DFT results

Q: What does rev-vdW-DF2 give for subsurface interstitial O under the Ru(10-11) surface (the most weakly bound atom of an adsorbed layer of 4.5 O atoms/nm² (3 per cell), with the others left on the surface, most stable site 2.15 to 4.3 Å deep)?
A: The height h of O above the top atoms of the bare surface is -3.51 angstrom, the shortest d(O–Ru) is 1.89 angstrom, the distance from O to its nearest O neighbor in the adlayer is 5.77 angstrom and the QTAIM charge of O is -0.92 e.

Q: What does rev-vdW-DF2 give for the transition state for diffusion of O into the Si/Ti-terminated TiSi(210) surface (axes b < c < a, the most weakly bound atom of an adsorbed layer of 5.1 O atoms/nm² (5 per cell), with the others left on the surface, between its most stable site up to 2.15 Å deep and that 2.15 to 4.3 Å deep)?
A: The height h of O above the top atoms of the bare surface is -2.95 angstrom, the shortest d(O–Si) is 1.68 angstrom, the shortest d(O–Ti) is 1.92 angstrom, the distance from O to its nearest O neighbor in the adlayer is 3.77 angstrom and the QTAIM charge of O is -1.51 e.